Computed values

Task: estimate the r2SCAN result for Sc4PAsBi2 (Cmmm) (P2/m order with 62% unlike pairs).
Answer: relative energy taking the P2/m atomic ordering with 46% unlike-species pairs as zero 106.9 meV per atom

Task: estimate the HSE06 result for Pb2OSe (P4/nmm).
Answer: theoretical band gap 1.55 eV

Task: estimate the PBEsol result for MgRu4Ga3 (R-3m).
Answer: mean density of states in a window of roughly ±0.2 eV centred on EF 1.011 states/eV per atom

Q: What does HSE06 give for Cs2InBiI6 (R3)?
A: The electron effective mass m* is 0.14 m₀.

Q: What does r2SCAN give for ScC2 (C2/c)?
A: The E_f is -0.35 eV per atom.

Task: estimate the rev-vdW-DF2 result for TiPt2S2Se4 (Cm) (+1.5% shear strain between [100] and [010]).
Answer: ΔE vs. the undeformed cell 0.637 meV per atom and shearing stress (τ) 0.661 GPa

Q: What does PBEsol give for Cd2Al3GaTe8 (C2)?
A: The E_f is -0.38 eV per atom.

Q: What does HSE06 give for Rb2TeCl4Br2 (I4/mmm)?
A: The volume is 33.7 Å³ per atom.

Task: estimate the HSE06 result for KAg3CdC6N6 (P312) (+1.5% biaxial strain in the (0001) plane, other dimensions held).
Answer: theoretical band gap 3.60 eV

Task: estimate the HSE06+D3 result for C10H4Cl2N4S4 (P21/c).
Answer: theoretical band gap 2.29 eV

Q: What does DD-r2SCANH give for C4H6O2S2 (P-1) (at 3 GPa)?
A: The theoretical minimum vertical band gap is 5.090 eV.

Q: What does MACE-MPA-0 (machine-learned potential) give for Sc2Ir3In2 (R3m) (remark: without LO-TO splitting)?
A: The maximum zone-center phonon frequency (no LO-TO splitting) is 207 1/cm.

Task: estimate the PET-OMat-S (machine-learned potential) result for ordered InTe0.5S0.5 (Ima2).
Answer: volume 30.7 Å³ per atom

Q: What does PBEsol give for La4PTe3 (Cmmm)?
A: The E_f is -1.63 eV per atom.

Q: What does BEEF-vdW give for Cu2MgCl4 (Ama2) (remark: doubtful: this method may have relaxed the cell to another structure than the given one)?
A: The volume is 24.6 Å³ per atom.

Task: estimate the r2SCAN result for Mg2Zn3S5 (Imm2).
Answer: volume 20.7 Å³ per atom